Calculated properties

Crystal & Symmetry & Case & Functional & Remark & Result \\
\hline
HgMgSe₂ (1 0 0) surface & Pna2₁ & 11.1 Å thick & r²SCAN & - & ionisation energy 6.1 eV \\
Ni₈YLa₃ & Cm & neutral vacancy on the nickel sublattice (site 4 of 4), 36-atom simulation cell & r²SCAN & - & average DOS within approximately ±0.4 eV of the Fermi level 0.661 states/eV per atom \\
Au₄Ti & I4/m & aluminum substitutional on gold, with 25% aluminum & LDA+SOC & doubtful: the average over energy may be far from the value at the Fermi level itself, and can even change the other way & average DOS within approximately ±0.4 eV of the Fermi level 0.641 states/eV per atom \\
Cd₃MgSSe₃ (0 1 0) surface & Cm & 8.5 Å thick & PBEsol & - & surface energy σ 0.3 J m-2 \\